PET-OMAD-S (machine-learned potential) gives CuZn2AlS4 (I-4, no. 82) a bulk elastic modulus of 81 GPa.
PET-OMat-S (machine-learned potential) predicts that NiZnGa (Imma, no. 74) has a bulk elastic modulus of 104 GPa.